First-principles data

La3ScO6 [Amm2, No. 38]
functional: DFT (PBEsol)
enthalpy of formation: -3.48 eV per atom

AgCu [P4/nmm]
functional: DFT (r2SCAN)
enthalpy of formation: 0.05 eV per atom

Hf3PdNiCuAl3 [P-6, No. 174]
functional: hybrid DFT (HSE06)
enthalpy of formation: -0.64 eV per atom

Ag2Cu2In [R-3m, No. 166]
functional: hybrid DFT (HSE06)
remark: doubtful: it includes the strain energy of another functional's geometry
enthalpy of formation: 0.14 eV per atom

Au3Zn8 [C2/m]
functional: hybrid DFT (HSE06)
enthalpy of formation: -0.17 eV per atom

Ag3AuHg2O8 [P-1, No. 2]
functional: optB88-vdW
remark: doubtful: it includes the strain energy of another functional's geometry
enthalpy of formation: -0.38 eV per atom

NbRu3 [I4/mmm, No. 139]
functional: SevenNet-0 (machine-learned potential)
enthalpy of formation: -0.12 eV per atom

Al2AsSb [R-3m, No. 166]
functional: DFT (r2SCAN)
enthalpy of formation: -0.10 eV per atom

SnBiSe3 [R-3, No. 148]
functional: r2SCAN+D3(BJ)
enthalpy of formation: -0.37 eV per atom

In5Te2SeS2 [R-3m]
functional: r2SCAN+SOC
remark: doubtful: it includes the strain energy of another functional's geometry
enthalpy of formation: -0.46 eV per atom

BeHgS2 [R3m, No. 160]
functional: LDA+SOC
remark: doubtful: it includes the strain energy of another functional's geometry
enthalpy of formation: -0.60 eV per atom

MnCoPtAl [F-43m, No. 216]
functional: DFT (LDA)
remark: doubtful: it includes the strain energy of another functional's geometry
enthalpy of formation: -0.42 eV per atom

Mg6CdZnO8 [C2/m, No. 12]
functional: DFT (PBEsol)
enthalpy of formation: -2.35 eV per atom

ZrMoWO8 [Cm]
functional: DFT (PBEsol)
enthalpy of formation: -2.47 eV per atom

CsKOs2F12 [R-3m, No. 166]
functional: mBEEF
enthalpy of formation: -2.28 eV per atom

Mo5S7SeTe2 [Cm, No. 8], nanosheet, 1-layer
functional: rVV10
enthalpy of formation: -0.68 eV per atom

Hf3Co2Au3 [P-62m, No. 189]
functional: DFT (PBEsol)
enthalpy of formation: -0.54 eV per atom

Hf3Rh2Co [P4/mmm, No. 123]
functional: PET-OMat-S (machine-learned potential)
enthalpy of formation: -0.70 eV per atom

Sn3TeSeS4, nanosheet
functional: PBEsol+D3(BJ)
enthalpy of formation: -0.34 eV per atom

YHfP2 [R-3m, No. 166]
functional: DFT (PBEsol)
enthalpy of formation: -1.52 eV per atom

Hf5MoN6 [P-62m]
functional: PET-OMat-S (machine-learned potential)
enthalpy of formation: -1.54 eV per atom

Zr4IrRhCo2 [Amm2, No. 38]
functional: MACE-MPA-0 (machine-learned potential)
enthalpy of formation: -0.53 eV per atom

Ti4Cu3PtAl8 [I4/mmm, No. 139]
functional: DFT (PBEsol)
enthalpy of formation: -0.45 eV per atom

ZrTiTe3 [P21/m, No. 11]
functional: SOGGA
enthalpy of formation: -0.85 eV per atom

HP2-silicon(IV) sulfide [P21/c, No. 14]
functional: MACE-MPA-0+D3(BJ) (machine-learned potential)
enthalpy of formation: -0.75 eV per atom
measured: SiS2 (Ibam): formation enthalpy = -250.6 kJ/mol (298 K)

TiHfZrTaSe8 [Cm, No. 8]
functional: rev-vdW-DF2
enthalpy of formation: -1.15 eV per atom

Pd5SnAs2 [Immm]
functional: DFT (PBEsol)
enthalpy of formation: -0.40 eV per atom

TiCu2 [P63/mmc, No. 194]
functional: PET-OMat-S (machine-learned potential)
enthalpy of formation: -0.06 eV per atom

Tl2MnSiSe4 [I-42m, No. 121]
functional: hybrid DFT (HSE06)
remark: not the ground state
enthalpy of formation: -0.66 eV per atom

AgHg2GaS2Se2 [Cm, No. 8]
functional: SevenNet-0 (machine-learned potential)
enthalpy of formation: -0.29 eV per atom

Cd4PdPtCu6 [R-3m, No. 166]
functional: PET-OMat-S (machine-learned potential)
enthalpy of formation: -0.12 eV per atom

ZrSnS3Se [Cm, No. 8], nanosheet, 1-layer
functional: rev-vdW-DF2
enthalpy of formation: -0.92 eV per atom